Task: estimate the vdW-DF2 result for a 2D form of CrCu₂S₄.
Answer: IP 5.68 eV